{"compound": "polar o-HfO2 co-doped on the cation sublattice with In (6.25%) and Ta (6.25%)", "system": "zero pressure, single Hf28In2Ta2O64 SQS realization, uniform (no nucleation or domain walls) switching through the tetragonal phase", "method": "r2SCAN+rVV10", "remark": "not checked against measurements", "barrier height for polarization switching [meV per formula unit]": 81.6, "energy of the switched state relative to the initial state, with the dopant sites unchanged [meV per formula unit]": -1.7, "spontaneous polarization Ps (half the switched charge along c) [μC/cm²]": 53.8}